compound & case & functional & remark & result \\
\hline
α-cristobalite SiO2(101) with 4.9 single silanols per nm² & etch step (*O)3TiF + H2O(g) → (*O)2TiF(OH)···*OH (H2O adding across the Ti-O back bond; Ti in place of the reacting Si atom), 1.63 nm² cell & HSE06-D3(BJ)//r2SCAN+rVV10 & r2SCAN+rVV10 missed its lab check on barriers & activation barrier relative to the adsorbed reactants 0.70 eV; transition-state energy minus the sum of the isolated reactant energies 0.12 eV; back-reaction barrier 0.20 eV \\
InP(110) surface without adsorbates & reaction SiMe3(NMe2) → SiMe3* + NMe2* (dissociative adsorption), 1.47 nm² cell & rev-vdW-DF2//r2SCAN+rVV10 & r2SCAN+rVV10 missed its lab check on barriers & activation barrier relative to the adsorbed state 1.35 eV; ΔE‡ measured from the infinitely separated reactants 0.38 eV; reverse barrier height E_b,rev 0.79 eV; E_a,overall (largest energy increase from any state to a later one) 1.35 eV \\
otherwise hydrogen-covered Si0.25Ge0.75(001)-(2×1) surface, epitaxially strained to the Si lattice parameter (−3.0%) & reaction SiHCl3(g) → SiHCl2* + Cl* (dissociative adsorption) at the two atoms of one dimer (bare Si and bare Si), 2.36 nm² cell & r2SCAN+rVV10 & this method missed its lab check on barriers; a barrierless path may exist; one random arrangement of the alloy & activation barrier relative to the adsorbed state 0.23 eV; ΔE‡ measured from the infinitely separated reactants -0.17 eV; reverse barrier height E_b,rev 2.25 eV; E_a,overall (largest energy increase from any state to a later one) 0.23 eV \\
Si(001)-(2×1) with SB steps having rebonded edges and H passivation away from the reaction site & reaction GeH3SiH3(g) → GeH2SiH3* + H* (dissociative adsorption) at two neighbouring rebonded atoms at a step's foot (bare Si and bare Si), 4.73 nm² cell & HSE06-D3(BJ)//r2SCAN+rVV10 & r2SCAN+rVV10 missed its lab check on barriers & activation barrier relative to the adsorbed state 0.02 eV; ΔE‡ measured from the infinitely separated reactants -0.63 eV; reverse barrier height E_b,rev 2.29 eV; E_a,overall (largest energy increase from any state to a later one) 0.02 eV \\
6-coordinate surface site on α-AlF3(01-12) & ligand transfer F* + CCl4 → Cl* + CFCl3, which hands Cl to a top Al atom (originally bonded to 6 F), 1.92 nm² cell & r2SCAN+rVV10 & this method missed its lab check on barriers; a higher saddle may lie on the way; the barrier may be largely the molecule's release from another site; the saddle may be that of another motion & activation barrier relative to the adsorbed state 0.85 eV; relative energy of the transition state, with the separated reactants as zero 0.15 eV; E_a,rev (from an intermediate) 0.89 eV; maximum energy climb along the path through desorption, from any state to a later one 0.85 eV \\
a-HfO2 (6.7 OH/nm²) & reaction OH* + PhSH → SPh* + H2O (PhSH = benzenethiol), 1.19 nm² cell & optB88-vdW//r2SCAN+rVV10 & r2SCAN+rVV10 missed its lab check on barriers; an approximate top, which may be no true saddle; one patch of a glass that a learned potential made & activation energy from the adsorbed state 0.13 eV; transition-state level, with the zero of energy at the separated reactants -0.99 eV \\
Cu(111) (clean surface) & reaction AlHMe2 → AlHMe* + Me* (AlHMe2 = hydridodimethylaluminium), 0.88 nm² cell & rev-vdW-DF2//r2SCAN+rVV10 & r2SCAN+rVV10 missed its lab check on barriers & activation energy from the adsorbed state 0.53 eV; transition-state level, with the zero of energy at the separated reactants -0.85 eV \\
a-Si3N4 slab terminated by NH2 (4.3 nm⁻²) and NH (4.3 nm⁻²) & reaction N-H* + butanal → N-(butanal·H)*, 1.16 nm² cell & r2SCAN+rVV10 & this method missed its lab check on barriers; its edge-sharing tetrahedra may be unusually reactive; one patch of a glass that a learned potential made; the slab has a lower form & activation energy from the adsorbed state 0.70 eV; transition-state level, with the zero of energy at the separated reactants -0.01 eV \\
clean TiN (100) facet & reaction Ru(dmbd)(CO)3 → Ru(CO)3* + dmbd* (Ru(dmbd)(CO)3 = tricarbonyl(2,3-dimethylbutadiene)ruthenium) at a full inhibitor layer of acetic acid (bound by AcOH → C2H3O2* + ½ H2; 5.6 per nm²), 1.78 nm² cell & rev-vdW-DF2//r2SCAN+rVV10 & not checked against measurements; from a constrained structure, not a true saddle; its electronic state is in doubt & activation energy from the adsorbed state 4.47 eV \\
GaN(10-10), outermost Ga atoms each bonded to one NH2, outermost N atoms each bonded to one H & reaction N-H* + GaMe3 → N-GaMe2* + CH4 (first ligand exchange), 0.99 nm² cell & rev-vdW-DF2//r2SCAN+rVV10 & r2SCAN+rVV10 missed its lab check on barriers; a higher saddle may lie on the way & activation barrier relative to the adsorbed state 1.36 eV; ΔE‡ measured from the infinitely separated reactants 0.44 eV; reverse activation energy from the adsorbed products 1.76 eV; overall barrier height, largest energy difference between any state and a later, higher one, counting desorption 1.36 eV \\
otherwise uncovered germanium (001) surface with 2×1 periodicity & reaction BH* → B* + H* (decomposition of an adsorbed fragment; the group's H moves to a surface Ge atom that is two bonds from its site) bridging the two atoms of one dimer (Ge and Ge), 2.56 nm² cell & RPBE//r2SCAN+rVV10 & r2SCAN+rVV10 missed its lab check on barriers & activation barrier 1.69 eV; reverse barrier height E_b,rev 1.42 eV \\
a-Al2O3 (7.2 OH/nm²) & reaction [C6H5N]H* + Mo(NtBu)2(NMe2)2 → [C6H5N]Mo(NtBu)2(NMe2)* + HNMe2 (Mo(NtBu)2(NMe2)2 = bis(tert-butylimido)bis(dimethylamido)molybdenum) at a full inhibitor layer of aniline (bound by aniline + OH* → C6H6N* + H2O; 4.5 per nm²), less one molecule per cell,, 1.11 nm² cell & ωB97M-V//r2SCAN+rVV10 & not checked against measurements; crowded by its periodic images; one patch of a glass that a learned potential made; the slab has a lower form & activation energy from the adsorbed state 2.39 eV \\
hydroxylated monoclinic ZrO2(-111), with 4.5 bridging OH per nm² & reaction O-H* + Si(nPr)(OMe)3 → O-Si(nPr)(OMe)2* + MeOH (Si(nPr)(OMe)3 = trimethoxy(propyl)silane), 1.33 nm² cell & optB88-vdW//r2SCAN+rVV10 & r2SCAN+rVV10 missed its lab check on barriers; includes a rearrangement of the surface & activation energy from the adsorbed state 0.39 eV \\
hydrogen-passivated (2×1) reconstruction of the silicon (001) surface, outside the reaction site & reaction Ge2H6(g) → Ge2H5* + H* (dissociative adsorption; Ge2H5 goes to the Ge atom and H to the Si atom) at the two atoms of one dimer (bare Si and bare Ge), 2.36 nm² cell & HSE06-D3(BJ)//r2SCAN+rVV10 & r2SCAN+rVV10 missed its lab check on barriers & activation barrier relative to the adsorbed state 0.32 eV; ΔE‡ measured from the infinitely separated reactants -0.39 eV; reverse barrier height E_b,rev 2.21 eV; E_a,overall (largest energy increase from any state to a later one) 0.32 eV \\
BPSG with an atomic ratio B:P:Si = 3:2:14 (modeled as Si28B6P4O75) & reaction B-O + H2 → B-H + H-O of one molecule with one B-O bond, at the bond with the lowest transition state found & r2SCAN on r2SCAN+rVV10 geometries & barely checked against measurements; the glass is a bond-switching model; probably about 0.2 eV too low, to judge by coupled cluster on molecules; the attacked bond doesn't fully break & ΔE‡ relative to the molecule's lowest minimum beside the bond 0.71 eV \\
AlN(0001) slab in which three of every four top aluminum atoms carry NH2 and the fourth carries NH3 & reaction MoCl5 → MoCl4(NH)* + Cl* (in which its Mo-Cl bond parts, with what it took from the surface in brackets), 1.00 nm² cell & r2SCAN+rVV10 & this method missed its lab check on barriers; includes a surface proton's move; other bonds change too; the polar slab has an unscreened field & activation energy from the adsorbed state 1.60 eV \\
bare bixbyite In2O3(111) & etch step HCl(g) → Cl (on 2 In) + H (on 1 O) (HCl splitting its H-Cl bond, starting over In and O), 1.78 nm² cell & r2SCAN+rVV10 & not checked against measurements; no saddle was found & activation energy relative to the start of the reaction path 0.00 eV \\
W(110) (clean surface) & reaction SiMe3(NEt2) → C7H18NSi* + H* (by C-H scission; SiMe3(NEt2) = (diethylamino)trimethylsilane), 1.13 nm² cell & optB88-vdW//r2SCAN+rVV10 & r2SCAN+rVV10 missed its lab check on barriers & activation energy from the adsorbed state 0.52 eV; transition-state level, with the zero of energy at the separated reactants -0.43 eV \\
Mo(110) (clean surface) & reaction [C4H9S]* + Mo(NtBu)2(NMe2)2 → NMe2* + [C4H9S]Mo(NtBu)2(NMe2) (Mo(NtBu)2(NMe2)2 = bis(tert-butylimido)bis(dimethylamido)molybdenum) at a full inhibitor layer of butanethiol (bound by BuSH → C4H9S* + ½ H2; 5.9 per nm²), less one molecule per cell,, 1.54 nm² cell & rev-vdW-DF2//r2SCAN+rVV10 & not checked against measurements; an inhibitor lifts off the surface, over an unknown barrier; from a constrained structure, not a true saddle; its electronic state is in doubt & activation energy from the adsorbed state 6.42 eV \\